Computed values

compound & space group & theory & electron effective mass at 6° from the a axis [m₀] & effective mass of electrons (12° from the normal to the a–c plane) [m₀] \\
\hline
C$_{19}$H$_{18}$ClNO & P$\bar{1}$, No. 2 & r2SCAN+rVV10 & 6.7 & 27 \\